DFT results

crystal & space group & system & functional & remark & result \\
\hline
H-occupied O vacancy in amorphous In-Hf oxide with In:Hf = 5:1 & - & averaged over sites, Fermi level at E$_{C}$, chemical potentials from ½O$_{2}$ and ½H$_{2}$ & HISS & a learned potential made the glass; not checked against measurements; some of its traps are shallow in r2SCAN, and may ionise in a larger cell & charged-state formation energy (q = -1) 4.43 eV \\
amorphous Ga-Zn oxide (Ga:Zn = 2:1) & - & Ga atom (with a share of the trapped electrons; neighbours O at 1.82, 1.88 and 1.93 Å; nearest metal Ga at 2.44 Å; 5.41 Å from the defect) at interstitial H (charge -1; as a hydroxyl; nearest metals Ga at 2.4 Å, Zn at 2.5 Å, Zn at 2.7 Å, Ga at 3.2 Å and Ga at 3.2 Å) & r²SCAN ΔSCF & not checked against measurements; a learned potential made the glass; metals trap two of the electrons; without the cell's charged background, about 0.2 eV higher per unit of positive charge & gallium 2p core-level binding energy minus its mean value in the film without defects -0.81 eV \\
adsorbate-free Pt(111) surface & - & ordered monolayer of the phosphonic acid C4H11O3P (R-PO(OH)2 → RPO3H* + ½ H2, R = butyl), grafting density 4.28 molecules/nm², 2 per simulation cell & rev-vdW-DF2 & this kind of calculation missed its lab check; such tilts were far too large & average tail tilt angle from the surface normal 43.5 ° \\
Mo(110)/m-HfO$_{2}$(010)/Mo(110) MIM stack & - & Mo atom (bonded to 2 O at 2.16 to 2.27 Å and 9 Mo at 2.66 to 3.24 Å; bonded to the added O; in the electrode's outer plane) at interstitial O (1.5 Å outside the electrode's outer plane) in a stack & r2SCAN & one small model of the interface & topological (Bader) charge of Mo in the ground state 0.41 e \\
zinc-blende SiGe & F-43m & Hg on Si's site, an ordered alloy, charge 0, spin 1, about C3v symmetry, nucleus: Si with 4 Ge at 2.40 Å, 5.97 Å from the atom with the most spin, mean of 6 alike & HSE06 & the ground state is unsure & local spin population from Voronoi analysis 0.017 electrons; PAW-sphere s spin population of the atom 0.001 electrons; N$_{p}$↑ − N$_{p}$↓ in the atom's PAW sphere 0.007 electrons; d-orbital spin population in the atom's PAW sphere 0.001 electrons \\
free-standing 2H-WS$_{2}$ monolayer containing F_S next to V_S in the opposite S sublayer & - & - & HSE06 & the same atoms are lower as another defect; not checked against measurements & pair binding energy for neutral defects (energy released on pairing) 0.18 eV \\
Si dangling bond (backed by three C) with B in place of the Si near the interface of nitrided SiO2 on the polar faces of 4H-SiC & - & depth 0.7 Å into 4H-SiC measured from interface 1, the (0001) Si face of 4H-SiC facing nitrided SiO$_{2}$ & HISS & one site in one model; shallow levels aren't counted & charge state stable throughout the bandgap of 4H-SiC 0.00 e \\
reaction Ti(N(CH3)2)3(Cp)* → Ti(N(CH3)2)3* + (Cp)* on Si-terminated C54-TiSi2(111) precovered with 13.2 H per nm² & - & lateral cell area: 1.82 nm² & optB88-vdW//rev-vdW-DF2 & the same calculation in rev-vdW-DF2 missed its lab check on clean surfaces' barriers; the surface itself rearranges; the layer rearranges into a lower form than its reference; counts from the reactant's rearranged layer; the top may be too high, as its layer is in a higher form than the reactant's; the search may have missed a lower arrangement of the layer; may include a further rebuilding of the surface & activation barrier relative to the adsorbed reactant 1.74 eV \\
amorphous La2Si2O7 & - & reaction La-O + NH3 → La-NH2 + H-O of one molecule with one La-O bond, at one 2.68 Å bond picked as typical, with the attacked La bonded to 7 O, and the leaving O to 1 Si and 3 La at angles of 88°, 102° and 105° to the bond & transition-state theory on r²SCAN+rVV10 & not checked against measurements; a learned potential made the glass; other bonds change too; the search is unsure in glasses with a metal; rough, as the saddle's unstable mode wasn't resolved; includes a lasting rearrangement of the glass; a higher saddle may lie on the way; no tunnelling or back reaction & log10 of the number of reactions per bond per second at 400 °C when equilibrated with the gas at 1 bar -9.1; log10 of the number of reactions per bond per second at 900 °C when equilibrated with the gas at 1 bar -3.3 \\
polar orthorhombic (Pca21) Hf0.5Zr0.5O2 with Ho on 18.8% of the cation sites and compensating vacancies on 4.69% of the O sites & - & stress-free, one quasi-random Hf13Zr13Ho6O61 cell, single domain, axis 1 the long one and 3 along the polarization as counted from fluorite & r2SCAN & not checked against measurements; the polar phase is strongly distorted; a more distorted form of the stress-free polar phase is lower; functionals disagree widely & d$_{33}$ -0.4 pm/V; d33,f piezo coefficient of a clamped thin film (c-axis direction) -0.54 pm/V \\
α-Al2O3 & R-3c & Zn on Al's site next to interstitial H, net spin 0 μB at charge 0 and 1 μB at charge -1, in a metastable form at charge -1 & DD-r²SCAN & one charge is never the lowest (negative U); one vibration describes it poorly; such values missed their lab check & Huang–Rhys factor in charge state 0, starting from the geometry of charge state -1 41; effective phonon frequency ħΩ for charge state 0 in the 0/-1 configuration coordinate diagram 124 meV; effective phonon frequency ħΩ for charge state -1 in the 0/-1 configuration coordinate diagram 61 meV; luminescence band width at 0 K for capture of a hole by the defect with charge -1 0.68 eV \\
amorphous In-Ga-Zn oxide (In:Ga:Zn = 2:3:1) & - & O atom (bonded to 1 In and 2 Ga; 3.09 Å from the defect) at an O vacancy holding one H (charge +1; as H on metal; the missing O was bonded to 3 In; nearest metals In at 2.0 Å, In at 2.1 Å, In at 2.4 Å, Ga at 3.1 Å and Zn at 3.3 Å) & r2SCAN & such values missed their lab check; a learned potential made the glass & C_Q(¹⁷O) 5.93 MHz; EFG asymmetry parameter η 0.14 \\